Fe2Rh in Cmmm
functional: r2SCAN meta-GGA
density: 9.24 g/cm³
energy above competing phases: -3 meV/atom
cohesive energy: 5.12 eV/atom
states at Fermi level: 0.22 per eV per atom

MgSn2VO6 in R-3
functional: r2SCAN+U
density: 5.34 g/cm³
energy above competing phases: 77 meV/atom

LaF2 in I4/mmm
functional: r2SCAN meta-GGA
density: 5.83 g/cm³
energy above competing phases: 215 meV/atom
cohesive energy: 5.69 eV/atom
states at Fermi level: 0.28 per eV per atom

wurtzite ZnTe in P6_3mc
functional: r2SCAN+rVV10
density: 5.70 g/cm³
energy above competing phases: 6 meV/atom
cohesive energy: 2.62 eV/atom
observed: ZnTe (F-43m): density = 5.64 g/cm³ (300 K), cohesive energy = 2.25 eV per atom (298 K)

Al2TeS5 in P1
functional: r2SCAN+rVV10
density: 3.00 g/cm³
energy above competing phases: 63 meV/atom
cohesive energy: 3.90 eV/atom

ZrTa4Mn5 in R-3m
functional: r2SCAN meta-GGA
density: 12.54 g/cm³
energy above competing phases: 65 meV/atom
cohesive energy: 5.43 eV/atom
states at Fermi level: 0.37 per eV per atom

TiNbCrMnNi in P1
functional: r2SCAN meta-GGA
density: 7.08 g/cm³
energy above competing phases: 72 meV/atom
cohesive energy: 4.60 eV/atom
states at Fermi level: 0.78 per eV per atom

LaYFe2Si2 in P4/nmm
functional: r2SCAN meta-GGA
density: 5.64 g/cm³
energy above competing phases: 70 meV/atom
cohesive energy: 4.96 eV/atom
states at Fermi level: 0.79 per eV per atom